Simulation summary

HSE06 gives a neutral yttrium-on-gallium antisite in Ga2YLa (P4/mmm) (32-atom simulation cell) a DOS near EF (about ±0.4 eV) of 0.535 states/eV per atom. PBEsol+U predicts that CrAg2O2(10-10) (P-3m1) (7.6 Å thick) has a magnetization M of 0.6 μ_B/atom.